Computed values

Task: estimate the r2SCAN + a Boltzmann-Landauer line model result for a polycrystalline fluorite NiSi2 interconnect line with no liner (trench AR 2, 295 K, non-specular walls, grains one line-width long) (remark: not checked against measurements; some of the line model's inputs missed their lab checks; the grain boundaries' resistance may not be converged).
Answer: resistivity added by grain-boundary scattering (10 nm wide trench) 39.3 μΩ cm and resistivity added by grain-boundary scattering (20 nm wide trench) 19.7 μΩ cm